compound & system & method & remark & lowest grain-boundary diffusion activation energy relative to bulk, including the segregation energy [eV] \\
\hline
O interface diffusion at the Mo(110) ∥ TaN(0001) CSL interface (WC-type TaN, Ta termination) & 15:14 supercell match, relative rotation 0.4°, with the strain (1.4% and -0.7%) applied to TaN & PBEsol & the same calculation in r2SCAN missed its lab check; an idealized interface; the path in the bulk is nearly flat, and its top is unsure & -0.70 \\